Simulation summary

r2SCAN+rVV10 predicts that a loss peak (mostly the O-H stretch of hydrogen-bonded OH bonded to two Hf) in the infrared difference spectrum (after less before, reacting groups only, field normal to the surface, 20 cm-1 line width) of the step O-H* + SiMe3(NMe2) → O-SiMe3* + HNMe2 on hydroxylated monoclinic HfO₂(1̄11) with terminal and bridging OH densities of 2.3 and 2.3 nm⁻² respectively (simulation cell of 1.3 nm²) (remark: not checked against measurements; the product may have lower forms) has an equivalent single-line IR intensity of the bleach (peak-height basis, per cell) of 73 km/mol.
r2SCAN+rVV10 gives a loss peak (mostly the O-H stretch of hydrogen-bonded OH bonded to Si) in the infrared difference spectrum (after less before, reacting groups only, field normal to the surface, 20 cm-1 line width) of the step O-H* + O-SiH3* → (O)2SiH2* + H2 (earlier: SiH3(NiPr2) binds at O-H and loses NiPr2 as HNiPr2) on amorphous SiO2 with 4.1 OH per nm² (1.5 nm² cell) (remark: not checked against measurements; one small patch, and a learned potential made the glass; the product may have lower forms) an equivalent single-line IR intensity of the bleach (peak-height basis, per cell) of 16 km/mol.